First-principles data

With r2SCAN+rVV10, we obtain for Ce2OBr (I-4m2) a volumetric mass density of 6.40 g/cc, an energy above the convex hull of competing phases of 207 meV/atom, an E_coh per atom of 5.43 eV atom⁻¹ and a DOS(EF) of 0.00 per eV per atom.